{"compound": "SrPdAu2", "space_group": "R-3m, no. 166", "method": "HSE06", "calculated band gap [eV]": 0.00}
{"compound": "TlRaIO6", "space_group": "P312, no. 149", "method": "r²SCAN", "hull distance [meV/atom]": 0.0, "cohesive energy Ec [eV/atom]": 3.60, "ρ_calc [g/cm³]": 6.91, "formation enthalpy with spin-orbit coupling [eV/atom]": -1.154}
{"compound": "Ca8AgAl2", "space_group": "Immm, no. 71", "method": "r²SCAN", "compression modulus [GPa]": 26}
{"compound": "Sr3Ag4Sn4", "space_group": "Immm, no. 71", "method": "r²SCAN", "strontium 4d density of states at the Fermi energy per eV per strontium atom": 0.36, "silver 4d density of states at the Fermi energy per eV per silver atom": 0.075, "tin 5s density of states at the Fermi energy per eV per tin atom": 0.029, "tin 5p density of states at the Fermi energy per eV per tin atom": 0.64}
{"compound": "Mn2B2C10O11Br2", "space_group": "C2/c, no. 15", "method": "r2SCAN+rVV10", "C–O nearest-neighbor distance [Å]": 1.14, "B–O nearest-neighbor distance [Å]": 1.34, "Mn–C nearest-neighbor distance [Å]": 1.83, "B–Br nearest-neighbor distance [Å]": 1.98}
{"compound": "Sm3NiGaS7", "space_group": "P63", "method": "r²SCAN", "max. spin moment in a sphere (excl. 4f moments) [Bohr magnetons]": 1.38, "average spin splitting in the highest 1 eV of occupied states [eV]": 0.022, "average spin splitting in the lowest 1 eV of unoccupied states [eV]": 0.010, "energy by which the best altermagnetic configuration is favored over the best non-altermagnetic one [meV per magnetic atom]": -0.1}
{"compound": "Rb3IrF6", "space_group": "C2/m, no. 12", "method": "r²SCAN", "atomization energy per atom with SOC [eV/atom]": 3.90}
{"compound": "Hf6CuAs2", "space_group": "P-62m", "method": "r²SCAN", "DOS at the Fermi level (SOC included) [per eV per atom]": 0.67}
{"compound": "Li2TaO3", "space_group": "Immm, no. 71", "method": "r²SCAN", "compression modulus [GPa]": 157}
{"compound": "K3Eu(AsO4)2", "space_group": "P21/m, no. 11", "method": "r²SCAN", "μ0M [T]": 0.32}
{"compound": "InAl4Se7", "space_group": "Pmn21, no. 31", "method": "r2SCAN+rVV10 shifted to the HSE06 gap", "na(589 nm)": 2.80, "n (E ∥ b, λ = 589 nm)": 2.57, "refractive index for 589 nm light polarised parallel to the c-axis": 2.63}
{"compound": "Na2TlFeO4", "space_group": "P2/m, no. 10", "method": "r2SCAN+U", "m*_DOS (electrons) [mₑ]": 0.38, "effective density of states in the conduction band at 300 K [cm^-3]": 5.9e+18, "energy offset of the next same-spin conduction band [eV]": 0.49, "hole effective mass [mₑ]": 2.1, "valence band DOS mass [mₑ]": 6.0, "effective DOS Nv (T = 300 K) [cm^-3]": 3.7e+20}
{"compound": "Pd6SnTe", "space_group": "P4/mmm", "method": "r²SCAN", "average Bader charge of Pd [e]": -0.19, "average Bader charge of Sn [e]": 0.89, "average Bader charge of Te [e]": 0.26}
{"compound": "stronalsite (Na2SrAl4Si4O16)", "method": "r2SCAN + spin-orbit coupling", "Eg (r2SCAN+SOC) [eV]": 5.49}
{"compound": "HfTaV2Ge2", "space_group": "P4mm, no. 99", "method": "r²SCAN", "normalized volume derivative of the magnetic moment, (V/M)(dM/dV)": 12.0, "K [GPa]": 169}
{"compound": "SrIr2Sb2", "space_group": "P21/m, no. 11", "system": "Mössbauer hyperfine parameters of 193Ir", "method": "r²SCAN", "site-averaged isomer shift δIS (rel. to Ir metal) [mm/s]": -0.32}
{"compound": "Sr6Ag5Zn", "space_group": "Cmmm, no. 65", "method": "r²SCAN", "volume per atom [Å³ per atom]": 29.5}
{"compound": "LaCu3Ti4O12", "space_group": "Im-3, no. 204", "method": "r2SCAN+U", "real part ε1 of the complex permittivity for 633 nm light": 6.7, "imaginary dielectric function ε2(633 nm)": 0.76}
{"compound": "LaRh2Ir3", "space_group": "P6/mmm, no. 191", "method": "r²SCAN", "calculated electronic band gap Eg with SOC included [eV]": 0.00}
{"compound": "Na2BaGdF8", "space_group": "I-4m2, no. 119", "method": "r²SCAN", "Gd–F nearest-neighbor distance [Å]": 2.30, "Na–F nearest-neighbor distance [Å]": 2.48, "Ba–F nearest-neighbor distance [Å]": 2.59}
{"compound": "MgPt4Ge2", "space_group": "P42/mnm, no. 136", "method": "r²SCAN", "absorption cross section per unit volume of a small sphere in water from 400 to 700 nm [μm²/μm³]": 18, "absorption cross section per unit volume of a small sphere in water from 700 to 1350 nm [μm²/μm³]": 6.3}
{"compound": "Mn2CrO6", "space_group": "P-31m, no. 162", "method": "HSE06", "calculated band gap [eV]": 0.77}
{"compound": "ScHfPt6", "space_group": "P4/mmm, no. 123", "method": "r²SCAN", "formation energy per atom [eV/atom]": -1.15}
{"compound": "C14H17FO4", "space_group": "P-1, no. 2", "method": "r2SCAN+rVV10 shifted to the HSE06 gap", "refractive index n (λ → ∞)": 1.67, "high-frequency relative permittivity": 2.80, "refractive index at a wavelength of 589 nm": 1.70, "Δn (long-wavelength limit)": 0.213, "birefringence at 589 nm": 0.235, "νd": 35}
{"compound": "C6H6CuIN2O", "space_group": "P21/c", "method": "r2SCAN+rVV10 shifted to the HSE06 gap", "refractive index n (λ → ∞)": 1.88, "high-frequency relative permittivity": 3.54, "refractive index at a wavelength of 589 nm": 1.96, "Δn (long-wavelength limit)": 0.198, "birefringence at 589 nm": 0.240, "direct absorption onset at α = 1 μm⁻¹ [eV]": 2.86}
{"compound": "AgZn2AlS4", "space_group": "I-42m, no. 121", "method": "r²SCAN", "effective mass of electrons in the (001) plane [mₑ]": 0.23, "electron effective mass along [001] [mₑ]": 0.22}
{"compound": "SbTe5", "space_group": "P2/m", "method": "r2SCAN+rVV10", "antimony 5s density of states at the Fermi energy per eV per antimony atom": 0.13, "antimony 5p density of states at the Fermi energy per eV per antimony atom": 0.13, "tellurium 5s density of states at the Fermi energy per eV per tellurium atom": 0.025, "tellurium 5p density of states at the Fermi energy per eV per tellurium atom": 0.46}
{"compound": "CsRbSiSe2S", "space_group": "C2/m, no. 12", "method": "r2SCAN+rVV10", "per-atom electron population of the occupied Cs(5p) states": 6.0, "normalized first moment of the occupied Cs 5p projected density of states about the VBM [eV]": -7.74, "per-atom electron population of the occupied Rb(4p) states": 6.0, "normalized first moment of the occupied Rb 4p projected density of states about the VBM [eV]": -10.29, "per-atom electron population of the occupied Si(3p) states": 2.2, "per-atom electron population of the occupied Se(4p) states": 4.9}
{"compound": "Sr3Ce(CO3)3(PO4)", "space_group": "R3m, no. 160", "method": "r2SCAN+U", "μ0M [T]": 0.043}
{"compound": "Ba4MnPa3O12", "space_group": "Im-3m, no. 229", "method": "r²SCAN", "Mn spin moment magnitude (with SOC) [Bohr magnetons]": 4.27, "Pa spin moment magnitude (with SOC) [Bohr magnetons]": 0.24, "total spin magnetization with SOC [μB per formula unit]": 5.89}
{"compound": "Sr6AsS4", "space_group": "Cmcm, no. 63", "method": "r2SCAN+rVV10", "number of electrons per f.u. not assigned to any atom": 0.31}
{"compound": "CuC3H6S3I", "space_group": "P-1, no. 2", "method": "r2SCAN+rVV10 shifted to the HSE06 gap", "refractive index n (λ → ∞)": 2.05, "high-frequency relative permittivity": 4.21, "refractive index at a wavelength of 589 nm": 2.19, "Δn (long-wavelength limit)": 0.384, "birefringence at 589 nm": 0.553, "direct absorption onset at α = 1 μm⁻¹ [eV]": 2.38}